First-principles data

formula, space group, case, theory, remark, result
β-gallium(III) oxide, -, "Ca_Ga-Ge_Ga pair, charge 0, on the Ga site with 6 O at 1.94 to 2.07 Å and the Ga site with 4 O at 1.84 to 1.87 Å, atom: Ca with 6 O at 2.20 to 2.31 Å, part of the defect", DFT (r2SCAN), -, ground-state Bader charge of Ca 1.56 e
Ti2AlC, P63/mmc, "vacancy-mediated migration of calcium, occupying the Al lattice site, associated with a missing Al atom", DFT (r2SCAN), a structure wasn't relaxed in its final electronic state, "Q_Bader(Ca), lowest-energy state 0.98 e; local magnetic moment on Ca in the most stable configuration 0 Bohr magnetons; defect-induced volume change upon relaxation, lowest-energy state 10.1 Å^3; minimum Ca-Ti distance in the ground state 2.91 Å; minimum Ca-Al distance in the ground state 3.13 Å"
cubic Y2O3, Ia-3, "Ca on Y's site next to interstitial H, charge 0, on the Y site with 6 O at 2.28 Å, atom: Ca with 6 O at 2.28 to 2.45 Å, part of the defect", DFT (r2SCAN), -, ground-state Bader charge of Ca 1.57 e
"one Ca atom on suspended single-layer 1H-MoTe2 with two vertically aligned Te vacancies, one per face", -, at its adsorption site, r2SCAN+rVV10, -, Q_B(Ca) 1.43 e; local magnetic moment on the Ca atom from Hirshfeld partitioning 0.00 Bohr magnetons; total magnetization 0.0 Bohr magnetons; shortest Ca-Mo distance 3.10 Å; shortest Ca-Te distance 3.30 Å